First-principles data

- bare Cu(111) vs. a-HfO2 (6.7 OH/nm²), initial uptake of HfCl4 after the inhibitor pyrrole (100 Pa; a full layer wherever it stays), 10 Pa precursor partial pressure: transition-state theory on optB88-vdW//r2SCAN+rVV10 (no better than guessing on published processes) (remark: r2SCAN+rVV10 missed its lab check on sticking probabilities; first steps on ideal surfaces, not a film's selectivity; one patch of a glass that a learned potential made; the limits are for a further step that takes 1 s or no time; this approach missed its lab check on selectivity; uptake on Cu(111) is rough; uptake on HfO2 is rough) lower bound on the orders of magnitude by which uptake is faster on Cu(111) than on HfO2 at 150 °C -8.1, log10(uptake rate on Cu(111) / uptake rate on HfO2) at 150 °C, upper limit 0.0